Within r2SCAN, Nb3Mn3C in I41md is found to have a ρ of 7.55 g/cm3, an E_hull (compound itself excluded from the hull) of -2 meV atom⁻¹, a crystal binding energy relative to isolated atoms of 5.50 eV per atom and a total density of states (TDOS) at EF of 0.46 per eV per atom.